Calculated properties

With DFT-r2SCAN, we obtain for the Sn 3d level in AuSnY2 [Amm2, no. 38] (reference: white tin, in space group 141) a binding energy with respect to EF of 484.30 eV, a core-level shift of -0.60 eV, an initial-state contribution to the core-level shift of -0.77 eV and a BE shift due to core-hole screening of 0.17 eV.

Calculations on the Co 2p core level of Co2MnAl [Fm-3m] (reference: CoTe2, in space group 164) with DFT-r2SCAN yield a binding energy with respect to EF of 777.88 eV, a core-level shift of -0.18 eV, an initial-state contribution to the core-level shift of -0.13 eV and a BE shift due to core-hole screening of -0.05 eV.

With DFT-r2SCAN, we obtain for the Sc 2p core level of Sc5AsSe4 [Immm] (reference: scandium, in space group 194) a binding energy with respect to EF of 399.26 eV, a core-level shift of 0.96 eV, an initial-state contribution to the core-level shift of 1.33 eV and a BE shift due to core-hole screening of -0.37 eV.

Calculations on the Al 2p level in sigma-phase AlNb2 (reference: aluminium, in space group 225) with DFT-r2SCAN yield a binding energy with respect to EF of 71.52 eV, a core-level shift of -1.18 eV, an initial-state contribution to the core-level shift of -1.51 eV and a BE shift due to core-hole screening of 0.33 eV.

With DFT-r2SCAN, we obtain for the Mo 3d level in ordered W0.5Mo0.5 [Fd-3m, no. 227] (reference: molybdenum, in space group 229) a binding energy with respect to EF of 227.90 eV, a core-level shift of 0.00 eV, an initial-state contribution to the core-level shift of 0.04 eV and a BE shift due to core-hole screening of -0.03 eV.

With DFT-r2SCAN, we obtain for the Ge 3d level in ordered NiGe0.5Si0.5 [P2_1/m, no. 11] (reference: germanium, in space group 227) a binding energy with respect to EF of 29.05 eV, a core-level shift of -0.31 eV, an initial-state contribution to the core-level shift of 0.06 eV and a BE shift due to core-hole screening of -0.36 eV.

With DFT-r2SCAN, we obtain for the Sb 3d level in C2SbY4 [Cmcm, no. 63] (reference: antimony, in space group 166) a binding energy with respect to EF of 527.32 eV, a core-level shift of -0.88 eV, an initial-state contribution to the core-level shift of -1.18 eV and a BE shift due to core-hole screening of 0.31 eV.

With DFT-r2SCAN, we obtain for the Nb 3d level in A15 GeNb3 (reference: niobium, in space group 229) a binding energy with respect to EF of 202.44 eV, a core-level shift of 0.14 eV, an initial-state contribution to the core-level shift of 0.18 eV and a BE shift due to core-hole screening of -0.04 eV.

Calculations on the Si 2p core level of Ti7SiN8 [Fm-3m] (reference: silicon, in space group 227) with DFT-r2SCAN yield a binding energy with respect to EF of 101.41 eV, a core-level shift of 2.62 eV, an initial-state contribution to the core-level shift of 3.33 eV and a BE shift due to core-hole screening of -0.71 eV.

With DFT-HSE06, we obtain for the Si 2p3/2 level in hexagonal Si2Y a binding energy with respect to EF of 99.25 eV.

Calculations on the Cr 2p core level of CrPd5As [P4/mmm] (reference: chromium, in space group 229) with DFT-r2SCAN yield a binding energy with respect to EF of 574.80 eV, a core-level shift of 0.54 eV, an initial-state contribution to the core-level shift of -1.78 eV and a BE shift due to core-hole screening of 2.32 eV.

Calculations on the Pt 4f level in B2Pt3Rh3 [Cmcm, no. 63] (reference: platinum, in space group 225) with DFT-r2SCAN yield a binding energy with respect to EF of 71.65 eV, a core-level shift of 0.58 eV, an initial-state contribution to the core-level shift of 0.21 eV and a BE shift due to core-hole screening of 0.37 eV.

Calculations on the Ta 4f core level of TaW3 [Immm] (reference: tantalum, in space group 229) with DFT-r2SCAN yield a binding energy with respect to EF of 22.06 eV, a core-level shift of 0.46 eV, an initial-state contribution to the core-level shift of 0.18 eV and a BE shift due to core-hole screening of 0.29 eV.

Calculations on the N 1s level in CNTa2 [P4/mmm, no. 123] (reference: TiN, in space group 225) with DFT-r2SCAN yield a binding energy with respect to EF of 398.30 eV, a core-level shift of 1.13 eV, an initial-state contribution to the core-level shift of 1.11 eV and a BE shift due to core-hole screening of 0.03 eV.

With DFT-r2SCAN, we obtain for the Co 2p level in CoO2Pt delafossite (reference: CoTe2, in space group 164) a binding energy with respect to EF of 779.83 eV, a core-level shift of 1.77 eV, an initial-state contribution to the core-level shift of 1.56 eV and a BE shift due to core-hole screening of 0.21 eV.

Calculations on the Sn 3d core level of YCo2Sn2 [P21/m] (reference: white tin, in space group 141) with DFT-r2SCAN yield a binding energy with respect to EF of 484.52 eV, a core-level shift of -0.38 eV, an initial-state contribution to the core-level shift of -0.53 eV and a BE shift due to core-hole screening of 0.14 eV.

With DFT-r2SCAN, we obtain for the S 2p core level of V3S4 [C2/m] (reference: 2H-TaS2, in space group 194) a binding energy with respect to EF of 161.62 eV, a core-level shift of 0.81 eV, an initial-state contribution to the core-level shift of 0.66 eV and a BE shift due to core-hole screening of 0.15 eV.

Calculations on the W 4f level in NW2 [P6_3/mmc, no. 194] (reference: tungsten, in space group 229) with DFT-r2SCAN yield a binding energy with respect to EF of 31.44 eV, a core-level shift of 0.04 eV, an initial-state contribution to the core-level shift of 0.18 eV and a BE shift due to core-hole screening of -0.14 eV.

Calculations on the C 1s level in ε-Fe2N-type CW2 (reference: graphite, in space group 194) with DFT-r2SCAN yield a binding energy with respect to EF of 283.57 eV, a core-level shift of -0.83 eV, an initial-state contribution to the core-level shift of 0.25 eV and a BE shift due to core-hole screening of -1.08 eV.

With DFT-r2SCAN, we obtain for the Hf 4f level in HfPtSi [Pnma, no. 62] (reference: hafnium, in space group 194) a binding energy with respect to EF of 14.76 eV, a core-level shift of 0.56 eV, an initial-state contribution to the core-level shift of 0.34 eV and a BE shift due to core-hole screening of 0.22 eV.

Calculations on the In 3d level in In4Pd2Sc [P4/mmm, no. 123] (reference: indium, in space group 139) with DFT-r2SCAN yield a binding energy with respect to EF of 443.77 eV, a core-level shift of -0.13 eV, an initial-state contribution to the core-level shift of -0.17 eV and a BE shift due to core-hole screening of 0.04 eV.

Calculations on the Sb 3d level in Ba6SbSe4 [Cmcm, no. 63] (reference: antimony, in space group 166) with DFT-r2SCAN yield a binding energy with respect to EF of 527.08 eV, a core-level shift of -1.12 eV, an initial-state contribution to the core-level shift of -1.51 eV and a BE shift due to core-hole screening of 0.40 eV.

With DFT-HSE06, we obtain for the Te 3d5/2 core level of 1T-TiTe2 [P-3m1] a binding energy with respect to EF of 569.34 eV.

With DFT-r2SCAN, we obtain for the Ir 4f level in B19 IrW (reference: iridium, in space group 225) a binding energy with respect to EF of 60.44 eV, a core-level shift of -0.36 eV, an initial-state contribution to the core-level shift of -0.56 eV and a BE shift due to core-hole screening of 0.20 eV.